## URuGa5 (space group P4/mmm), Au substituting for Ru, 25% Au
GGA-PBEsol results
remark: not the ground state; doubtful: the cells may be in different spin or electronic states, so their differences needn't come from the stated change
cell spin magnetic moment: 0.006 Bohr magnetons

## Pt3W (100) surface (space group Pmmn), 6.8 Å thick film
MS-PBEl results
E_vac − EF: 5.21 eV

## BeC16Mg7 (space group Immm), large pair separation
GGA-PBEsol results
pair interaction energy E_int (negative values indicate attraction): 1.457 eV

## rock-salt TiN (space group Fm-3m), Ba substituting for Ti, 1 in 27
r²SCAN results
electronic DOS in a window of about ±0.4 eV centered on the Fermi energy: 0.402 states/eV per atom

## WMo8Pt3 (space group P2/m), neutral Pt vacancy (next to 10 Mo and 2 W), 24-atom cell, from the pure elements
r²SCAN results
defect formation enthalpy ΔHf: 4.18 eV

## Al2Ga4P3Sb3 (space group P3m1), gallium-site tin (site 4 of 4), site fraction 1/12
mBEEF results
calculated ε(lowest unoccupied) − ε(highest occupied): 0.000 eV

## Ir5RhTi2 (space group I4/mmm)
optPBE-vdW results
electronic DOS in a window of about ±0.4 eV centered on the Fermi energy: 0.809 states/eV per atom
formation energy referenced to the Pm-3m phases of TiIr3 and TiRh3: -2.782 meV atom⁻¹

## Au5Hf (100) surface (space group C2/m), 4.4 Å thick film
r2SCAN+SOC results
electronic DOS in a window of about ±0.2 eV centered on the Fermi energy: 0.453 states/eV per atom

## calcium orthostannate (space group Imma), tin-site indium, site fraction 1/4
SevenNet-0 (machine-learned potential) results
substitution energy: 1.59 eV

## Pb3SeSn2Te4 (space group I4/mmm)
MACE-MPA-0 (machine-learned potential) results
average volume per atom: 33.3 A^3/atom

## Ba2HfFeO6 (space group Fm-3m), neutral O vacancy, 30-atom cell
r²SCAN results
average outward displacement of the defect's nearest neighbors: 0.136 Å
largest host-atom relaxation distance: 0.273 Å

## Hf5SSe8Te (space group Cm)
rVV10 results
average volume per atom: 26.2 A^3/atom

## Al8Pt6Si (space group R-3)
r²SCAN results
electronic DOS in a window of about ±0.4 eV centered on the Fermi energy: 0.170 states/eV per atom
Hill shear modulus: 88.12 GPa
E_VRH: 225.9 GPa
c11: 278.5 GPa
c12: 125.0 GPa
c13: 108.3 GPa

## Ag4Al3 (space group R3m), neutral Ag-on-Al antisite (site 2 of 3), 28-atom cell
HSE results
electronic DOS in a window of about ±0.4 eV centered on the Fermi energy: 0.248 states/eV per atom

## Cu2Sr2Zn (100) surface (space group Immm), 8.5 Å thick film
HISS results
calculated band gap: 0.00 eV

## Cu3Ga3O2S4 (space group P-1)
r²SCAN results
remark: doubtful: it includes the strain energy of another functional's geometry
formation energy referenced to the R-3m phases of CuGaO2 and CuGaS2: 76.18 meV atom⁻¹